Calculated properties

PtPdSi2 (P21/m), neutral Pt vacancy, 32-atom cell, from the pure elements by PET-OMAD-S (machine-learned potential) -> defect formation enthalpy ΔH_f 2.3 eV
MgAl2SnAs4 (I-42m) by DFT (r2SCAN) -> CBM effective mass 0.35 m₀
Sr2Au3Al (Pmm2) by DFT (r2SCAN) -> density of states within about 0.4 eV of the Fermi energy 0.515 states/eV per atom, G_VRH 17.48 GPa, VRH Young's modulus 47.41 GPa, Poisson's ratio (Voigt–Reuss–Hill average) 0.356, speed of sound (longitudinal, polycrystalline) 3.012 km s⁻¹, S-wave velocity of the polycrystalline material 1.425 km s⁻¹
In5LiS4Se4 (No. 111) by PBEsol0 -> computed band gap 2.6 eV
GaSi2Y2(100) (No. 71), film 8.0 angstroms in thickness by PET-OMAD-S (machine-learned potential) -> surface formation energy 1.3 J m⁻²
Cs8LiNi11S16 (Amm2) by hybrid DFT (HSE06) -> computed largest spacing between adjacent energy levels near the Fermi level 1.807 eV, computed highest occupied to lowest unoccupied eigenvalue gap 0.000 eV
AuPd6Zn2(010) (No. 69), film 10.9 angstroms in thickness by vdW-DF3-opt1 -> density of states within about 0.2 eV of the Fermi energy 0.628 states/eV per atom
Fe13Ge3 (Pm-3m), Li substituting for Ge, 1 in 6 by DFT (r2SCAN) -> density of states within about 0.4 eV of the Fermi energy 0.625 states/eV per atom, spin polarization P close to the Fermi level -41.24 %, total spin magnetic moment of the cell 63.42 Bohr magnetons, maximum spin magnetic moment on a single atom 2.712 Bohr magnetons
Al6IrNi4Pt (No. 1), substitutional Ge impurity at the Al site (GeAl) (site 4 of 6), 1 of 18 replaced by DFT (r2SCAN) -> lattice parameter a 2.921 Å, b 6.535 Å, lattice constant c 8.278 Å, average bond length at the dopant site (13 nearest neighbors) 2.687 Å, ΔV_atom/V_atom 0.238 %
ScNbO4 (Pnc2), Ta substituting for Nb, 1 in 8 by PET-OMat-S+D3(BJ) (machine-learned potential) -> substitution energy E_sub -1.2 eV
Al3AsGaP3 (No. 6), neutral As-site vacancy (VAs), supercell size: 32 atoms, reference: pure elements by MACE-MPA-0 (machine-learned potential) -> defect formation enthalpy ΔH_f 3.0 eV
V2W (I4/mmm), Cr substituting for V, 1 in 18 by HSEsol -> density of states within about 0.4 eV of the Fermi energy 0.916 states/eV per atom